We ran HSE06 on r²SCAN geometries on an O atom (bonded to 3 In and 1 Ga; 3.84 Å from the defect) at interstitial H (charge -1; as a hydroxyl; nearest metals In at 2.4 Å, In at 2.6 Å, In at 2.8 Å, In at 2.8 Å and In at 3.5 Å) in amorphous In-Ga oxide (In:Ga = 3:1) (remark: such values missed their lab check; a learned potential made the glass; it may ionize in a larger cell; metals trap two of the electrons, and in HSE06 such forms are almost never as stable as charge +1; includes a lasting rearrangement of the glass) and found that its ¹⁷O quadrupole coupling constant (C_Q) is 2.14 MHz.
When the band of the umbrella of CH3 bonded to Si (2 modes per cell) at the reacting site after the step O-H* + SiMe3(OEt) → O-SiMe2(OEt)* + CH4 on (101) surface of α-cristobalite SiO2 with 4.9 Q³ silanols/nm² (1.6 nm² surface cell) is calculated with rev-vdW-DF2 (remark: not checked against measurements; the product may have lower forms), the integrated IR absorption intensity per cell, polarised along the surface normal is 34 km/mol.
We ran HSE06//r²SCAN+rVV10 on a lone Mg adatom on an octahedrally coordinated (1T) SnS2 monolayer (remark: the same calculation in r2SCAN+rVV10 missed its lab check on barriers) and found that its lowest-barrier direction's hop activation energy is 0.775 eV.
We ran HSE06 on r²SCAN+rVV10 geometries on single-layer AlInSSe2 with the α-In2Se3 structure, layer sequence Se–Al–S–In–Se from the bottom (relaxed from polar initial positions, fourfold metal on the lower side, sixfold on the upper) (remark: not checked against measurements) and found that its OOP 2D polarization (positive when pointing up) is -14.45 pC/m and its V(top vacuum) − V(bottom vacuum) is -1.633 V.
When a surface Zn atom (bonded to 3 O, and to C of the adsorbate; 0.3 Å above the adsorbate-free surface's top heavy atom; one of 2 alike) beside the adsorbed product of the step AlMe2* → AlMe* + Me* (earlier: AlMe3 monomer dissociates at its bond to Me) on clean wurtzite ZnO(10-10) (surface concentration Γ = 0.75 nm⁻²) is calculated with PBEsol ΔSCF on r²SCAN+rVV10 geometries (remark: its lab check passed, but had no case like this; the product may have lower forms), the Zn 2p3/2 binding energy shift relative to the substrate peak is 0.06 eV.
We ran r²SCAN+rVV10 on rev-vdW-DF2 geometries on an ordered monolayer of the phosphonic acid C11H26NO3P (R-PO(OH)2 → RPO3H* + ½ H2, R = 11-aminoundecyl) on bare Rh(111) surface (remark: not checked against measurements; a small difference, which magnifies errors) and found that its reaction energy per additional molecule as coverage goes from 3.22 to 4.02 nm⁻² (negative if favourable) is -3.3 eV and its reaction energy per additional molecule as coverage goes from 4.02 to 4.60 nm⁻² (negative if favourable) is -2.1 eV.
We ran HSE on Pt_Hf in HfO4Zr (space group P-1, No. 2) (ordered alloy) (remark: spin-orbit coupling matters here, and is left out; less sure for a partly filled d or f shell; the host's gap may be too narrow) and found that its transition level ε(+/0) measured from the VBM is 0.83 eV, its transition level ε(+/0) measured down from the CBM is 4.61 eV, its transition level ε(0/2−) measured from the VBM is 2.95 eV, its transition level ε(0/2−) measured down from the CBM is 2.50 eV, its transition level ε(2−/4−) measured from the VBM is 4.69 eV and its transition level ε(2−/4−) measured down from the CBM is 0.76 eV.
When Pb on Al's site in alpha-Al2O3 (space group R-3c) (in its lowest form at each charge) is calculated with HSE (remark: not checked against measurements), the change in charged-state formation energy at EF = VBM, q = +1, hydrostatic ΔV/V = -1.5% is 307 meV, the change in charged-state formation energy at EF = VBM, q = +1, hydrostatic ΔV/V = +1.5% is -298 meV, the change in defect formation energy at -2% biaxial strain in the (001) plane for charge state +1, with the Fermi level at the VBM is 790 meV, the change in defect formation energy at +2% biaxial strain in the (001) plane for charge state +1, with the Fermi level at the VBM is -525 meV, the strain-induced shift in formation energy for charge state q = +1 with EF at the valence band maximum, uniaxial stress along [100], ε = -1% is 136 meV and the strain-induced shift in formation energy for charge state q = +1 with EF at the valence band maximum, uniaxial stress along [100], ε = +1% is -95 meV.
When diffusion of the interstitial C in bulk MnP-type NiSi is calculated with GGA-PBEsol (remark: not checked against measurements), the Em is 0.94 eV.
We ran HSE06 on r²SCAN geometries on Hf_Si at the extrinsic Frank partial in Si (space group Fd-3m, No. 227) (Burgers vector 1/3⟨111⟩, line along ⟨110⟩, fault plane (111), core structure: 5/7 ring, with every atom fourfold, one defect per 15.4 Å of line) (remark: the same calculation in r2SCAN missed its lab check) and found that its Eb to the dislocation (q = 0, Eb > 0 attractive) is 2.15 eV.
We ran harmonic transition-state theory on optB88-vdW//rev-vdW-DF2 on the elementary step Zn(Me-amd)(C2H5)* → Zn(Me-amd)* + C2H5* on the Ni(111) surface (Me-amd: N,N'-dimethylacetamidinate) (remark: the same calculation in rev-vdW-DF2 missed its lab check on barriers; only an estimate, as no saddle converged) and found that its log₁₀ of the forward rate constant kf (s⁻¹) at 200 °C is 7.1, its log₁₀ of the forward rate constant kf (s⁻¹) at 300 °C is 8.1, its log₁₀ of the forward rate constant kf (s⁻¹) at 400 °C is 8.8, its log10 of the reverse rate constant in s⁻¹ at 300 °C, per site at unit coverages is 8.8 and its reactive sticking coefficient at 300 °C (log10) is 0.0.
We ran rev-vdW-DF2//r²SCAN+rVV10 on ZrCp(NMe2)3 adsorbed on bare monoclinic HfO2(001) (coverage 0.95 × 10¹⁴ cm⁻², molecular state) (remark: not checked against measurements; partly dissociated, with a bond stretched by over 18%; the surface is metastable, as it has a lower form; a bond of the surface opens) and found that its adsorption energy E_ads (negative = exothermic) is -3.45 eV.